Task: estimate the r²SCAN on HSE06 geometries result for Ca on Al's site next to a vacancy of Al in α-Al2O3 (space group R-3c) (charge -3, spin 1/2, about C1 symmetry, nucleus: Al with 6 O at 1.79 to 1.99 Å, 1.79 Å from the atom with the most spin).
Answer: quadrupole coupling eQVzz/h of ²⁷Al -6.99 MHz and net spin on the atom (in its Voronoi cell) -0.003 electrons

Q: What does r²SCAN on HSE06 geometries give for a pair made of a gallium substitutional on aluminum and a hydrogen interstitial in aluminum nitride (AlN) (charge 0, spin 1/2, about Cs symmetry, nucleus: Al with 4 N at 1.90 to 1.92 Å and 1 H at 1.97 Å, 1.97 Å from the atom with the most spin, mean of 2 alike) (remark: this charge is never the stable one)?
A: The quadrupole coupling eQVzz/h of ²⁷Al is 2.15 MHz and the net spin on the atom (in its Voronoi cell) is 0.003 electrons.